DFT results

[transition-state theory on r2SCAN+rVV10] a-La2Si2O7, reaction La-O + H2S → La-SH + H-O of one molecule with one La-O bond, one 2.41 Å bond, chosen for its low-lying saddle point, between the attacked La (bonded to 7 O) and the leaving O (bonded to 1 Si and 2 La, at 97° and 121° to the bond) (remark: not checked against measurements; a learned potential made the glass; other bonds change too; the search is unsure in glasses with a metal; the attacked bond doesn't fully break; no tunnelling or back reaction): decadic logarithm of the rate in s⁻¹, normalised per bond, with the dissolved molecules in equilibrium with 1 bar of gas at 400 °C = 7.9, decadic logarithm of the rate in s⁻¹, normalised per bond, with the dissolved molecules in equilibrium with 1 bar of gas at 900 °C = 6.7
[transition-state theory on r2SCAN+rVV10] hydrogenated amorphous silicon, with 10% H (modelled as H12Si108), reaction Si-H + HCl → Si-Cl + H2 of one molecule with one Si-H bond, at one 1.5 Å bond picked for a low product, with the attacked Si bonded to 1 H and 3 Si, and the leaving H to 1 Si (remark: not checked against measurements; a learned potential made the glass; some cells of the glass have a lower form; may be several orders of magnitude too high; no tunnelling or back reaction): decadic logarithm of the rate in s⁻¹, normalised per bond, with the dissolved molecules in equilibrium with 1 bar of gas at 25 °C = -11.6